First-principles data

crystal & symmetry & theory & remark & formation energy [eV atom⁻¹] \\
\hline
C8 Cr1 Si4 Zr3 & #1 & PBEsol & - & 0.02 \\
Pt2Cu2Al & R-3m & mBEEF & doubtful: it includes the strain energy of another functional's geometry & -0.16 \\